Calculated properties

We ran optPBE-vdW on the (11-20) surface plane of Ga6PdPtBa2 (space group R-3m) (13.1 Å slab) (remark: doubtful: the cells may differ in a second way, such as a distortion that only some of them made, so their differences needn't come from the stated change) and found that its near-Fermi-level density of states (DOS, window half-width ≈ 0.2 eV) is 0.374 states/eV per atom.
We ran GGA-PBEsol on a (110) thin film of AlIr2W (roughly 10 Å in thickness, outermost Al sites occupied by Ag) and found that its near-Fermi-level density of states (DOS, window half-width ≈ 0.2 eV) is 0.587 states/eV per atom.